Simulation summary

We ran r²SCAN+rVV10 on rhombohedral CdZn4Cl10 in R-3m and found that its magnetization M is 0.00 μB per atom. When PtAu5Cd in Cm is calculated with r2SCAN, the magnetization M is 0.00 μB per atom. We ran PBE on trigonal Cu3ZnTe4 in P-3m1 and found that its magnetization M is 0.00 μB per atom. When trigonal Y3GaPI in P3m1 is calculated with r2SCAN (remark: the magnetic order is undecided), the magnetization M is 0.05 μB per atom. When Cs2PdPt2O4 in C2/m is calculated with r²SCAN+rVV10, the magnetization M is 0.00 μB per atom. We ran r2SCAN on chalcopyrite BeSiN2 and found that its magnetization M is 0.00 μB per atom. When triclinic Sr3H2(BH4)2F2 in P-1 is calculated with r²SCANh, the magnetization M is 0.00 μB per atom. We ran r2SCAN on Cs3ZnH5 in I4/mcm and found that its magnetization M is 0.00 μB per atom. We ran PBE on WCo3 in Pm-3m and found that its magnetization M is 0.19 μB per atom. When trigonal Ba3La3Rh11 in P3m1 is calculated with PBE, the magnetization M is 0.00 μB per atom. We ran r2SCAN on orthorhombic YNiSn in Pnma and found that its magnetization M is 0.00 μB per atom. We ran r²SCAN+rVV10 on orthorhombic Th3Si5Te in Ama2 and found that its magnetization M is 0.00 μB per atom.